DFT results

1. adsorbate-free wurtzite ZnO(101̄0), reaction Zn* + 2 HCl(g) + DME(g) → Zn vacancy holding 2 H + ZnCl2(DME)(g) (DME = 1,2-dimethoxyethane) at a top Zn atom (originally bonded to 3 O), 1.34 nm^2 surface supercell: r2SCAN+rVV10 (remark: not checked against measurements) overall energy of reaction per atom etched -2.33 eV
2. F-terminated m-ZrO₂(1̄11) (18.0 F nm⁻²), reaction Zr* + 4 F* + 2 pyridine(g) → Zr vacancy + ZrF4(py)2(g) (py = pyridine) at a top Zr atom (originally bonded to already come out onto the surface, 6.4 Å from its site, and has 6 F), on a reconstructed surface, cell area 1.33 nm²: r2SCAN+rVV10 (remark: not checked against measurements; the surface has many rebuilt forms, and lower ones may exist; the surface is metastable, as it has a lower form) overall energy of reaction per atom etched 0.38 eV
3. clean a-HfO₂, reaction Hf* + 4 CF3COOH(g) → Hf vacancy holding 4 H + Hf(CF3COO)4(g) at a top Hf atom (originally bonded to 5 O), 1.19 nm^2 surface supercell: ωB97M-V//r2SCAN+rVV10 (remark: r2SCAN+rVV10 missed its lab check on which materials etch; one patch of a glass that a learned potential made) overall energy of reaction per atom etched -3.18 eV
4. bare (010) face of beta-phase Ga₂O₃, reaction Ga* + 3 CH3COOH(g) → Ga vacancy holding 3 H + Ga(CH3COO)3(g) at a top Ga atom (originally bonded to 3 O), 1.37 nm^2 surface supercell: RPBE//r2SCAN+rVV10 (remark: r2SCAN+rVV10 missed its lab check on which materials etch; the surface is metastable, as it has a lower form) overall energy of reaction per atom etched -3.08 eV